* bare TiN(100) versus amorphous SiO2 with 4.1 OH per nm², initial uptake of tricarbonyl(trimethylenemethane)ruthenium after the inhibitor hexanethiol (100 Pa; a layer with a one-molecule gap in each cell wherever it stays), precursor gas at 10 Pa: transition-state theory on optB88-vdW//r²SCAN+rVV10 (no better than guessing on published processes) (remark: r2SCAN+rVV10 missed its lab check on sticking probabilities; first steps on ideal surfaces, not a film's selectivity; one patch of a glass that a learned potential made; the limits are for a further step that takes 1 s or no time; the reference surface relaxed to a lower form; the slab has a lower form; this approach missed its lab check on selectivity; uptake on TiN(100) is rough) lower limit of log10 of the uptake rate on TiN(100) over that on SiO2 at 150 °C -29.8, lower limit of log10 of the uptake rate on TiN(100) over that on SiO2 at 250 °C -24.4, lower limit of log10 of the uptake rate on TiN(100) over that on SiO2 at 350 °C -20.6, upper limit of the base-10 logarithm of the uptake rate on TiN(100) relative to SiO2 at 150 °C -22.1, upper limit of the base-10 logarithm of the uptake rate on TiN(100) relative to SiO2 at 250 °C -15.9, upper limit of the base-10 logarithm of the uptake rate on TiN(100) relative to SiO2 at 350 °C -11.4